Calculated properties

Formula  System  Theory  Remark  Electronic adsorption energy ΔE_ads, exothermic negative [eV]
SiPh(OMe)3 adsorbed on dried amorphous SiO2, with strained, exposed Si and 1.4 free OH per nm²  coverage 0.69 per nm², intact  ωB97M-V//r²SCAN+rVV10  the same calculation in r2SCAN+rVV10 missed its lab check; one small patch, and a learned potential made the glass; the surface is metastable, as it has a lower form; at best metastable, as a reacted form is lower in r2SCAN+rVV10  -1.86
aniline adsorbed on Si(100)-(2×1), with one F on each dimer atom  coverage 0.85 per nm², intact  HSE06-D3//r²SCAN+rVV10  not checked against measurements  -0.51